Computed values

formula  system  method  remark  result
Ru(0001) (clean surface)  C atom (bonded to 3 H and N; one of 6 alike) of intact adsorbed ZrCp(NMe2)3, at a coverage of 0.99/nm²  PBEsol ΔSCF on r²SCAN+rVV10 geometries  not checked against measurements  C 1s core-level shift with respect to C bound to 3 H and N in gaseous ZrCp(NMe2)3 after adding the adsorbate-free surface's work function -0.16 eV
gaseous WCpH2  name: (cyclopentadienyl)dihydridotungsten  ωB97M-V without VV10//ωB97X-D3(BJ)  a ground state's spin is unsure  magnitude of the dipole moment 3.99 D